compound & symmetry & lab value & functional & formation energy [eV per atom] \\
\hline
CuPdF$_4$ & P2$_1$, No. 4 & - & r²SCANh & -1.70 \\
Li3Ti2VO6 & C2/m & - & r2SCAN & -2.77 \\
BaMgTe$_2$ & Pnma, No. 62 & - & PBE & -1.31 \\
vanadium pentoxide & P$\bar{3}$m1, No. 164 & V2O5 (Pmmn): formation enthalpy -373 kcal/mol (298 K) & r2SCAN & -2.42 \\
Fe(OH)Cl & Cmc21 & - & r2SCAN & -1.13 \\
KInBr$_2$ & P4/mmm, No. 123 & - & r2SCAN & -1.35 \\
iron(III) bromide & R$\bar{3}$, No. 148 & formation enthalpy -64.1 kcal/mol (298 K) & r²SCAN+U+rVV10 & -0.66 \\
Na$_2$Rh(OH)$_6$ & P$\bar{1}$, No. 2 & - & r²SCAN+rVV10 & -1.24 \\
KReI$_6$ & P$\bar{1}$, No. 2 & - & r²SCAN+rVV10 & -0.41 \\
InOF & P42/m & - & r2SCAN & -2.25 \\
RbLiO & Pnma & - & r2SCAN & -1.52 \\
thiodithiazyl dichloride & P2$_1$, No. 4 & - & r²SCAN+D4 & 0.15 \\
Rb$_4$Pb$_4$Sn$_5$ & I4mm, No. 107 & - & r2SCAN & -0.27 \\
tetragonal UCaLiF8 & I-4 & - & r2SCAN & -3.79 \\
LiLaSnP$_2$ & I$\bar{4}$m2, No. 119 & - & r2SCAN & -0.76 \\
hexagonal CrAuS2 & P63/mmc & - & r2SCAN & -0.76 \\
MnRh$_2$TeSe$_3$ & Imm2, No. 44 & - & r²SCAN+rVV10 & -0.57 \\
Lu$_2$Hf$_6$O$_{15}$ & P1, No. 1 & - & r²SCANh & -3.84 \\
Gd$_2$Cr$_2$C$_3$ & C2/m, No. 12 & - & r2SCAN & -0.28 \\
MgGeO2(OH)2 & P21/c & - & r²SCAN+rVV10 & -1.90 \\
Ruddlesden-Popper Ba2SnO4 & I4/mmm & - & HSEsol & -2.51 \\
CuSiB$_6$ & R$\bar{3}$m, No. 166 & - & r²SCAN+rVV10 & 0.10 \\
Tl3NbTe4 & I-43m & - & HSE06 & -0.40 \\
Li2BeCl4 & I-42m & Li2BeCl4 (phase not stated): formation enthalpy -1320 kJ/mol (298 K) & HSEsol & -1.79 \\
sodium nitrate & P6$_3$/mmc, No. 194 & NaNO3 (R-3c): formation enthalpy -467.9 kJ/mol (298 K) & r2SCAN & -0.93 \\
Na$_7$Bi$_3$O$_{10}$ & P$\bar{1}$, No. 2 & - & r2SCAN & -1.50 \\
Tl$_4$(CO$_3$)Cl$_2$ & Amm2, No. 38 & - & PBEsol & -1.06 \\
Zr$_3$Cd & I4/mmm, No. 139 & - & r2SCAN & -0.08 \\
NiRhF$_7$ & C2/m, No. 12 & - & r²SCAN+U & -1.78 \\
Cd$_2$SiTe$_4$ & I$\bar{4}$, No. 82 & - & r2SCAN & -0.36 \\
chlorosodalite (Na$_4$Al$_3$Si$_3$O$_{12}$Cl) & - & formation enthalpy -13458 kJ/mol for Na8Al6Si6O24Cl2 (sodalite, 298.15 K) & r2SCAN & -2.92 \\
ZrTiN$_2$Cl$_2$ & P2$_1$/m, No. 11 & - & r²SCAN+rVV10 & -1.98 \\